DFT-HSE06 predicts that tetragonal Al₃PSb₂ (I-4m2) (-0.5% (110) biaxial strain) has a calculated electronic band gap of 1.46 eV.
DFT (LDA) gives alpha-elemental boron (pressure: 5 GPa) a calculated electronic band gap of 1.25 eV. Experiment gives B (phase not stated) at ambient pressure a band gap of 1.56 eV (indirect, extrapolated to 0 K, optical absorption).
DFT (LDA) gives rhombohedral Sn₂Ge₂STe₃ (R3m) an electron band mass of 0.34 m_e.
PET-OMat-S (machine-learned potential) gives orthorhombic CdZnMg₃ (Imm2) (pressure: 1 GPa) a V/N of 20.9 Å^3/atom.
DFT-PBEsol gives Ga5AlN4P2 (P3m1) a minimum optical phonon frequency ω_min at the Γ point (imaginary modes negative) of 51.61 1/cm.
B3LYP+SOC gives trigonal MoAl₂Ba₃O₉ (P-3m1) (pressure: 6 GPa) a minimum optical phonon frequency ω_min at the Γ point (imaginary modes negative) of 76.94 1/cm.
DFT-PBEsol predicts that rhombohedral Li₂KSb (R-3m) (remark: without LO-TO splitting) has a maximum zone-center phonon frequency (no LO-TO splitting) of 383 1/cm.
DFT-r2SCAN gives NbNiCu2 (P4mm) an E_form of 0.00 eV per atom.
PET-OMAD-S (machine-learned potential) predicts that ScPd2Mg2 (P-3m1) has an E_form of -0.61 eV per atom.
DFT-PBEsol predicts that Ba2PtCu (Amm2) has a bulk modulus K of 33 GPa.
DFT-PBEsol gives orthorhombic SiSn (Pmma) (pressure: 4 GPa) a V/N of 25.1 Å^3/atom.
HSEsol gives monoclinic Bi₃AsS₂Se₄ (Cm) a calculated electronic band gap of 0.77 eV.
DFT-r2SCAN predicts that orthorhombic Ca₄NBiTe (Cmcm) has a calculated electronic band gap of 1.01 eV.
DFT (LDA) predicts that rhombohedral AlBiF₆ (R-3) has an electron band mass of 0.90 m_e.
MACE-MPA-0 (machine-learned potential) predicts that NaCuGa2O4 (P-6m2) has a V/N of 12.0 Å^3/atom.
DFT (LDA) gives hexagonal ZnPtNb (P-6m2) a mean density of states in a window of roughly ±0.2 eV centred on EF of 0.404 states/eV per atom and a Fermi velocity averaged over the Fermi surface of 5.853 10⁵ m/s.